formula	system	theory	remark	result
supported W_5 cluster on bare IrO2(110)	lowest form found, unreacted with the surface	r2SCAN+rVV10	this method missed its lab check; rests on an intact structure that is metastable against reacting with the surface; the thin slab distorts	formation energy per metal atom (reference: bulk metal) 1.11 eV; binding energy per atom relative to free atoms (positive = bound) 7.24 eV; energy to split into supported clusters of 3 and 2 atoms 0.15 eV
a 3-atom Pd cluster on monolayer MoTe2	lowest form found, unreacted with the surface	r2SCAN+rVV10	this method missed its lab check; a much lower form may have been missed; rests on an intact structure that is metastable against reacting with the surface; this method wrongly makes the bulk metal magnetic	formation energy per metal atom (reference: bulk metal) 1.46 eV